DFT results

formula	space group	functional	result
Sc4Mn4Si3Ge	Pm	DFT-r2SCAN	mean distance from Si to its 9 nearest neighbours 2.691 Å; mean distance from Ge to its 9 nearest neighbours 2.720 Å
Mn2Al2SiGe	Imma	DFT-PBEsol	mean distance from Si to its 9 nearest neighbours 2.560 Å
Zr4SnSiGe2	Cm	DFT-r2SCAN	mean distance from Si to its 9 nearest neighbours 2.775 Å; mean distance from Sn to its 9 nearest neighbours 2.902 Å
MgSc2SnSi	Pmc21	DFT-r2SCAN	mean distance from Si to its 9 nearest neighbours 2.842 Å
Pd2Co2Ni2Si3	Amm2	DFT-r2SCAN	mean distance from Si to its 9 nearest neighbours 2.406 Å